SCAN+rVV10 gives ScSe₂ [P1̄, triclinic] a computed energy gap of 1.24 eV. LDA gives the (112̄0) PdAuBi₆ surface [R3̄, rhombohedral] (10.5 Å thick) a work function of 4.29 eV. HSE06 predicts that the (010) surface of Hf2TiN [Immm] (8.1 Å film) (remark: doubtful: it includes the strain energy of another functional's geometry) has a surface energy γ of 2.01 J/m2. HSE06 gives a selenium dopant on a tellurium site (Se_Te) in WC-type zirconium monotelluride (1 of 18 replaced) a density of states N(E) averaged over approximately EF ± 0.4 eV of 0.144 states/eV per atom.